Computed values

We ran LAK on r²SCAN geometries on an O atom (bonded to 2 In and 2 Zn; to 2 In and 3 Zn without the defect; 2.90 Å from the defect) at an O vacancy (charge 0; the missing O was bonded to 1 In and 2 Zn; nearest metals In at 1.3 Å, Zn at 1.7 Å, Zn at 2.7 Å, Zn at 2.8 Å and Zn at 3.2 Å) in amorphous In-Ga-Zn oxide (In:Ga:Zn = 5:1:6) (remark: such values missed their lab check; a learned potential made the glass; includes a lasting rearrangement of the glass) and found that its ¹⁷O C_Q is 2.45 MHz.
When the reaction SiHCl3* → SiHCl2* + Cl* on Si-terminated TaSi2(10-12) precovered with 7.9 CH3O per nm² (cell cross-section 1.53 nm^2) is calculated with harmonic transition-state theory on rev-vdW-DF2 (remark: this method missed its lab check on clean surfaces' barriers; the surface itself rearranges; the layer rearranges into a lower form than its reference; an adsorbed state may be short-lived; the layer has a lower arrangement that the search missed; counts from the reactant's rearranged layer; the top may be too high, as its layer is in a higher form than the reactant's; the search may have missed a lower arrangement of the layer; may include a further rebuilding of the surface; the barrier may be too low, as DFT didn't follow the whole path), the log10 of the forward rate coefficient in s⁻¹ at 200 °C is 4.3, the log10 of the forward rate coefficient in s⁻¹ at 300 °C is 5.9 and the log10 of the forward rate coefficient in s⁻¹ at 400 °C is 7.0.
When polar orthorhombic (Pca21) ZrO2 with Sc on 6.25% of the cation sites and V on 6.25% of the cation sites (stress-free, one quasi-random Zr28Sc2V2O64 cell, uniform polarization reversal through the tetragonal structure) is calculated with r²SCAN+rVV10, the mean displacement of the anion sublattice relative to the cation sublattice is 0.458 Å and the effective charge per anion over the polarization reversal path is -1.93 e.
When the reaction Cl* + H* → HCl(g) (recombinative desorption) at two bonded surface atoms (Ga-Cl and Sb-H) on otherwise uncovered (110) surface of GaSb (periodic surface cell, 1.58 nm²) is calculated with rev-vdW-DF2//r²SCAN+rVV10 (remark: not checked against measurements), the overall reaction energy, products separated is 0.96 eV, the ΔE(ads. products), pre-desorption reaction energy is 0.73 eV and the energy of desorption of the gaseous product is 0.23 eV.
We ran rev-vdW-DF2 with spin-orbit coupling on a bilayer of α-In2Se3-type In2S3 (fourfold side up) on α-In2Se3-type In2S3 (fourfold side down) in AbBcA BaCcB stacking (under a vertical pressure of 1 GPa, sites lettered from the bottom, anions in capitals) (remark: not checked against measurements; a layer's own planes slip at some shifts, so it may keep its form only by symmetry) and found that its interlayer electrostatic potential difference (top minus bottom, averaged over each layer's atoms) is 15.4 mV.
We ran HISS on Si on Hf's site next to Si on Hf's site in monoclinic HfO2 [P21/c] (net spin 0 μB at charge 0 and 1 μB at charge -1) (remark: one charge is never the lowest (negative U); one vibration describes it poorly; the host also self-traps holes; such values missed their lab check) and found that its photoluminescence linewidth at 0 K for recombination of a valence-band hole with the defect in charge state -1 is 0.45 eV.
When an Al vacancy near the interface of SiO2 on the polar faces of Al0.25Ga0.75N (3.1 Å into the Al0.25Ga0.75N from interface 1, the metal face, (0001), of Al0.25Ga0.75N against SiO2, at a site bonded to 4 N, Fermi level at the VBM of Al0.25Ga0.75N, against fcc Al) is calculated with hybrid DFT (HSE06) (remark: one site in one model; a hybrid's energy for a metal is a doubtful reference; not checked against measurements), the formation energy, charge state 0 is 9.03 eV and the formation energy, charge state -1 is 10.32 eV.
When an O atom (of a hydroxyl; neighbours Ga at 1.87 Å (which has 5 O), Ga at 1.98 Å (5 O); H at 0.964 Å; 0.96 Å from the defect) at interstitial H (charge +1; as a hydroxyl; nearest metals Ga at 2.5 Å, Ga at 2.5 Å, Ga at 2.8 Å, Ga at 2.8 Å and In at 3.0 Å) in a-In–Ga–Zn–O with cation ratio In:Ga:Zn = 1:4:1 is calculated with LAK ΔSCF on r²SCAN geometries (remark: a learned potential made the glass; without the cell's charged background, about 0.2 eV higher per unit of positive charge), the ΔEB(O 1s) with respect to the pristine-film O average is 1.56 eV.
When Ge migration by the vacancy mechanism in RuSi [Pm-3m] (on Si's site, paired with a vacancy of Si) is calculated with PBEsol on r²SCAN geometries (remark: not checked against measurements), the solute–vacancy binding enthalpy at 0 K (positive when the pair is bound) is 0.06 eV.
We ran HISS on a defect pair of a vacancy on the O sublattice and a Mg-on-Hf substitution in HfO4Zr [#7] (2Hf+1Zr-coordinated O site (mean 2.11 Å), net spin polarization 0 μB in the 0 charge state and 1 μB in the -1 charge state) (remark: this method missed its lab check) and found that its (0/−1) CTL above the VBM is 5.10 eV and its (0/−1) CTL below the CBM is 1.39 eV.
When an In atom (bonded to 6 O; 3.50 Å from the defect) at an O vacancy (charge 0; the missing O was bonded to 4 In; nearest metals In at 2.0 Å, In at 2.1 Å, In at 2.3 Å, In at 2.8 Å and In at 3.4 Å) in a-In2O3 is calculated with HSE06 on r²SCAN geometries (remark: such values missed their lab check, which had only other elements; a learned potential made the glass; the structure isn't a minimum in HSE06; it may ionize in a larger cell), the C_Q(¹¹⁵In) is 127 MHz.
We ran r²SCAN-D4//rev-vdW-DF2 on solid Cr(C9H12O3)(CO)3 (C9H12O3 has SMILES COc1cc(OC)cc(OC)c1) (molecular crystal, space group R3c, Z = 2 in the primitive cell) (remark: the same calculation in rev-vdW-DF2 missed its lab check on differences between like compounds; melting and decomposition are ignored; this method overstates metal-organics' vapor pressures, on average over tenfold) and found that its log₁₀[p_vap(25 °C)/Pa] is -4.7, its log₁₀[p_vap(125 °C)/Pa] is 0.7, its log₁₀[p_vap(175 °C)/Pa] is 2.5, its log₁₀[p_vap(225 °C)/Pa] is 3.9 and its sublimation temperature at 1 Torr vapor pressure is 438 K.
We ran LDA on r²SCAN+rVV10 geometries on a free-standing TiO2(001) thin film (rutile, P42/mnm, 10 cation layers) (2×2 supercell, 4 HF adsorbed on each surface per 84 Å² cell) (remark: not checked against measurements; sensitive to the arrangement of H) and found that its magnitude of the vacuum potential step across the slab is 0.01 eV.
When beryllium- and germanium-codoped wurtzite GaN, with 25% and 25% of cation sites occupied, respectively (fully relaxed, single Ga24Be12Ge12N48 SQS) is calculated with hybrid DFT (HSE06) (remark: not checked against measurements), the c-axis longitudinal acoustic velocity with piezoelectric stiffening is 8.59 km s⁻¹.
We ran DFT (r2SCAN) on a Ga atom (with a share of the trapped electrons; neighbours O at 1.85, 1.89 and 1.92 Å; nearest metal Ga at 2.41 Å; 5.18 Å from the defect) at interstitial H (charge -1; as a hydroxyl; nearest metals Ga at 2.4 Å, Ga at 2.6 Å, Ga at 2.8 Å, Ga at 2.8 Å and Ga at 2.9 Å) in a-Ga2O3 (remark: such values missed their lab check; a learned potential made the glass; metals trap two of the electrons) and found that its gallium-71 quadrupolar coupling C_Q is -21.6 MHz and its electric field gradient asymmetry parameter is 0.79.
When a Zn atom (neighbours O at 1.97, 1.98, 2.09 and 2.39 Å; H at 1.70 Å; nearest metal In at 3.07 Å; 1.7 Å from the defect) at interstitial H (charge -1; as H on metal; nearest metals Zn at 1.7 Å, Zn at 1.8 Å, In at 3.0 Å, Ga at 3.0 Å and In at 3.2 Å) in a-In–Ga–Zn–O with cation ratio In:Ga:Zn = 2:1:2 is calculated with HSE06 ΔSCF on r²SCAN geometries (remark: not checked against measurements; a learned potential made the glass; usually not the lowest form at this charge; without the cell's charged background, about 0.2 eV higher per unit of positive charge), the ΔEB(Zn 2p) with respect to the pristine-film Zn average is -0.28 eV.